Calculated properties

formula; system; functional; remark; result
amorphous Ga-Zn-O with Ga:Zn = 5:1; O atom (neighbours Ga at 1.85 Å (which has 4 O), Ga at 1.87 Å (4 O), Zn at 2.00 Å (4 O)), melt-quench model no. 7, without defects, 1 eV smearing, energy calibration from the experimental ZnO peak position; r2SCAN with half a core hole; "such values missed their lab check; a learned potential made the glass"; "onset of the O K-edge absorption (where the cross-section reaches 0.25 Mb) 532.80 eV; centroid of the O K-edge absorption (over 528 to 548 eV) 538.91 eV; peak energy of the O K-edge absorption (1st of 2 peaks) 536.0 eV; peak energy of the O K-edge absorption (2nd of 2 peaks) 539.5 eV"
AlN(10-10), with one NH2 on each top Al and one H on each top N; "N atom (in C9H17N2Zr; bonded to 2 C and Zr; accepting an H bond from N; one of 2 alike) of the adsorbed product of the step N-H* + ZrCp(NMe2)3 → N-Zr(C5H5)(NMe2)2* + HNMe2, coverage 1.08 per nm²"; PBEsol ΔSCF on r2SCAN+rVV10 geometries; "its lab check passed, but had no case like this; the product may have lower forms"; "core-level N 1s binding energy (from the vacuum level of the adsorbate-free surface, calibrated to one measured line) 401.42 eV; core-level N 1s binding-energy shift (relative to the substrate's own line) 0.48 eV"
unfunctionalized NiAl(110); ordered monolayer of the alkyne C8H6 (R-C≡CH → RCC* + ½ H2, R = phenyl), molecular coverage 3.46 nm⁻², 2 per periodic cell; rev-vdW-DF2; "this kind of calculation missed its lab check; such tilts were far too large"; mean tilt of the tails from the surface normal 24.5 degrees
thermal atomic layer deposition of ZrSi₂ on Si-terminated ZrSi₂(021) (cell setting c < a < b) using Zr(N(CH₃)₂)4 followed by SiH₃CH₃; doses: 10 Pa for 2 s then 100 Pa for 10 s, with 5 s purges; a mean-field microkinetic model on r2SCAN+rVV10//rev-vdW-DF2 (worse than guessing on published processes); "this model missed its lab check; growth from the precursor alone may be false; the model has no sink for the precursor's carbon, so any that stays limits growth; saturation is unsure, as dense layers rebuild the surface; no growth of ZrSi2, with solid ZrC favoured; that may be false, as this functional puts deposition too far uphill; the precursor alone deposits more if its residues can form a compound; not yet steady"; "net Si growth per cycle (400 °C) 0.00 atoms/nm²; net Zr growth per cycle (400 °C) 0.00 atoms/nm²"